* Cs3CdCl5 (I4/mcm), In substituting for Cd, 1 in 4: PBEsol substitutional energy 1.2 eV
* Ag8Sn3 (C2/m), Al substituting for Sn (next to 11 Ag and 1 Sn), 1 in 9: HSE06 (remark: doubtful: it includes the strain energy of another functional's geometry) substitutional energy -0.1 eV
* mitrofanovite Pt₃Te₄ (#166), iridium-for-platinum substitution (next to 3 Pt and 3 Te), site fraction 1/12: optB88-vdW (remark: doubtful: it includes the strain energy of another functional's geometry) substitutional energy 1.0 eV
* Ni₇Au₂ (#162), iron-for-nickel substitution (next to 6 Au and 6 Ni), site fraction 1/21: PBEsol substitutional energy -0.1 eV